With DFT (PBE), we obtain for the (100) surface of ScTaO4 (I-4m2) (3.9 Å film) an ionization potential of 7.30 eV.
Calculations on the (11-20) surface of Ca2SeTe (R-3m) (8.7 Å film) with PET-OMAD-S (machine-learned potential) yield a surface energy γ of 0.69 J/m^2.
Calculations on tungsten at the tantalum position in ZrTaC2 (#166) (doped with 6.25% tungsten) with DFT (PBEsol) yield a unit-cell parameter a of 3.207 Å, a unit-cell edge length c of 15.79 Å, an average distance from the dopant site to its 6 nearest neighbors of 2.229 Å and a relative change in mean atomic volume of -0.231 %.
With SevenNet-l3i5 (machine-learned potential), we obtain for Mo3Al (#71) a formation energy per atom of -0.10 eV/atom.